formula & symmetry & case & method & remark & result & experiment \\
\hline
O4 Si1 Sn1 & I$\bar{4}$ & - & LDA+U & - & atomic volume 16 Å³/atom & - \\
zinc diphosphide (ZnP$_{2}$) & I4$_{1}$22 & - & PET-OMAD-S (machine-learned potential) & - & lowest optical-branch frequency at the BZ center (negative for an imaginary mode) 94.46 cm-1 & - \\
Cu2 Pt3 Sr1 & P6/mmm & - & TM & - & atomic volume 17 Å³/atom & - \\
Pt2NiSi6 & P-3m1 & - & AM05 & - & electronic density of states near the Fermi level (within about 0.2 eV) 0.296 states/eV per atom & - \\
Al2 Ga1 P2 Sb1 & I$\bar{4}$m2 & - & PBEsol & - & orientationally averaged effective hole mass (harmonic average) 0.224 m_0; G$_{VRH}$ 39.65 GPa; VRH Young's modulus 100.6 GPa; stiffness matrix element C11 134.3 GPa; stiffness matrix element C12 28.96 GPa & - \\
Ru2Ge3 & P-4c2 & +1.5% biaxial strain in the (001) plane & N12-SX & - & calculated lowest direct band-gap energy E$_{dir}$ 0.875 eV & unstrained Ru2Ge3 (high-temperature, P-4c2): band gap 0.34 eV (thermal gap) \\
Sb1 Te2 & C2/m & - & PBEsol+D3 & doubtful: it includes the strain energy of another functional's geometry & formation energy from the elements 0.0 eV atom⁻¹ & - \\
Ni1 Ta2 Ti1 & P4mm & - & PBEsol & - & c-axis resistivity–mean free path product 21.45 10⁻¹⁶ Ω m² & - \\